Calculated properties

According to PBEsol on rescaled r²SCAN geometries, a free-standing [111] nanowire (d = 0.47 nm) of Ag (Fm-3m) (7 atoms per unit cell, T = 300 K, transport along the wire axis) (remark: not checked against measurements; very sensitive to the Fermi level; run without spin, though it may be magnetic) has a Sharvin conductance of 1.96 G₀, a Sharvin conductance per unit cross section GSh/A of 0.913 ×10¹⁵ S/m², an area-normalized ballistic conductance relative to bulk of 1.04 and a (σ/τ)/(σ/τ)_bulk at equal constant τ of 0.216.

According to RPBE on rescaled r²SCAN geometries, a free-standing [110] nanowire (d = 0.8 nm) of PtAl (P213) (wire stoichiometry Al12Pt12, 24 atoms in the 1D unit cell, temperature 300 K, axial current flow) (remark: not checked against measurements) has a Sharvin conductance of 2.67 G₀, a Sharvin conductance per unit cross section GSh/A of 0.400 ×10¹⁵ S/m², an area-normalized ballistic conductance relative to bulk of 1.77 and a (σ/τ)/(σ/τ)_bulk at equal constant τ of 0.889.

According to PBEsol on rescaled r²SCAN geometries, a free-standing [110] nanowire (d = 1.34 nm) of Nb (Im-3m) (36 atoms per unit cell, T = 300 K, transport along the wire axis) (remark: not checked against measurements; functionals differ widely on its moments; the k-mesh may miscount a channel) has a Sharvin conductance at a Fermi-level offset of -0.2 eV of 10.6 G₀, a Sharvin conductance at a Fermi-level offset of -0.1 eV of 11.4 G₀, a Sharvin conductance at a Fermi-level offset of +0.1 eV of 10.5 G₀ and a Sharvin conductance at a Fermi-level offset of +0.2 eV of 10.5 G₀.

According to r²SCAN, a free-standing [110] nanowire (d = 1.33 nm) of Au (Fm-3m) (23 atoms per unit cell, T = 300 K, transport along the wire axis) (remark: not checked against measurements) has a Sharvin conductance at a Fermi-level offset of -0.2 eV of 16.9 G₀, a Sharvin conductance at a Fermi-level offset of -0.1 eV of 17.0 G₀, a Sharvin conductance at a Fermi-level offset of +0.1 eV of 16.5 G₀ and a Sharvin conductance at a Fermi-level offset of +0.2 eV of 15.9 G₀.